First-principles data

Pd2CuAl3 in P-3m1 by EAM (force field) => elastic constant C11 94.77 GPa, elastic constant C12 66.87 GPa, elastic constant C13 49.63 GPa, elastic constant C33 139.3 GPa, elastic constant C44 -5.05 GPa
Ag4CuS2 in R-3m by PET-OMat-S (machine-learned potential) => elastic constant C11 69.13 GPa, elastic constant C12 90.97 GPa, elastic constant C13 33.00 GPa, elastic constant C33 69.19 GPa, elastic constant C44 4.84 GPa